First-principles data

Crystal; Space group; Method; Result
copper(II) fluorosulfate (CuS₂O₆F₂); P-1; r2SCAN+U+rVV10; "energy above hull 0.0 meV/atom; density 3.10 g/cm³"
SrLaZn₁₀ intermetallic; Pmmm; r2SCAN; "elastic constant (C11) 154 GPa; elastic constant (C12) 43.2 GPa; elastic constant (C13) 43.8 GPa; elastic constant (C22) 107 GPa; elastic constant (C23) 54.4 GPa; elastic constant (C33) 110 GPa"
cesium thallium scandium sulfide (CsTlSc₂S₄); P-6m2; r2SCAN; "electron mass (in the ab plane) 0.61 m_e; electron mass (along c) 15 m_e"
MgNiSi; I4/mmm; r2SCAN; volume 14.9 Å³ per atom
TiBaTeO₆; P-31c; r2SCAN; "quadrupole coupling size (Ti) 6.79 MHz; highest NQR line (Ti) 1.45 MHz; field gradient Vzz (Te) 0.00 ×10²¹ V/m²; field gradient Vzz (O) 9.06 ×10²¹ V/m²; field gradient's asymmetry (O) 0.13; quadrupole coupling size (O) 5.61 MHz"
silver mercury indium selenide (AgHg₂InSe₄); Cm; r2SCAN+rVV10; "electrons per atom (filled shells, In 5p) 1.6; electrons per atom (filled shells, Se 4p) 4.8; band centre from the Fermi level (filled shells, Se 4p) -2.97 eV"
CaBi4Si3O13; P63; r2SCAN; bulk modulus 83 GPa
WRuPd intermetallic; Cmcm; r2SCAN; "permittivity at 633 nm (ε1) 2.4; permittivity at 633 nm (ε2) 38"
Ca₅CuZn₄ intermetallic; P4/mmm; r2SCAN; "width of hyperbolic range 0.00 eV; mean interband ε2 from 800 to 2500 nm 12"
Ag₃SbI₂F₆; C2/m; r2SCAN; "electrons per atom (filled shells, Ag 4d) 9.9; band centre from the valence band top (filled shells, Ag 4d) -2.40 eV; electrons per atom (filled shells, Sb 5s) 0.6; band centre from the valence band top (filled shells, Sb 5s) -10.03 eV; electrons per atom (filled shells, Sb 5p) 0.8; band centre from the valence band top (filled shells, Sb 5p) -6.90 eV"
MoRuRhIr intermetallic; Pmmm; r2SCAN; "states at the Fermi level per eV per atom of its element (Mo 4d) 0.66; states at the Fermi level per eV per atom of its element (Ru 4d) 0.61; states at the Fermi level per eV per atom of its element (Rh 4d) 0.36; states at the Fermi level per eV per atom of its element (Ir 5d) 0.42"
La₈Ag intermetallic; I4/mmm; r2SCAN; "states at the Fermi level per eV per atom of its element (La 5d) 1.21; states at the Fermi level per eV per atom of its element (La 4f) 0.14; states at the Fermi level per eV per atom of its element (Ag 4d) 0.086"
MgPd₂Au₈ intermetallic; Immm; r2SCAN; "plasma frequency 5.98 eV; rms Fermi velocity 8.64 ×10⁵ m/s; resistivity times mean free path 12.5 ×10⁻¹⁶ Ω m²; lowest plasma frequency 5.78 eV; highest plasma frequency 6.08 eV; resistivity times mean free path along best axis 11.8 ×10⁻¹⁶ Ω m²"
HgAg₂GeTeSe₃; Cm; r2SCAN+rVV10; "states at the Fermi level per eV per atom of its element (Ag 4d) 0.004; states at the Fermi level per eV per atom of its element (Hg 5d) 0.00; states at the Fermi level per eV per atom of its element (Ge 4s) 0.00; states at the Fermi level per eV per atom of its element (Ge 4p) 0.00; states at the Fermi level per eV per atom of its element (Te 5s) 0.00; states at the Fermi level per eV per atom of its element (Te 5p) 0.016"
Ce₂H₂BrCl₃; P3m1; r2SCAN+rVV10; "effective density of valence states at 300 K 1.4e+21 per cm³; distance to the next valence band of its spin 0.08 eV; distance to the valence top of the other spin 2.46 eV"
sodium beryllium oxide (Na₆Be₈O₁₁); P-1; r2SCAN; "elastic constant (C11) 113 GPa; elastic constant (C12) 44.1 GPa; elastic constant (C13) 50.9 GPa; elastic constant (C22) 182 GPa; elastic constant (C23) 42.7 GPa; elastic constant (C33) 154 GPa"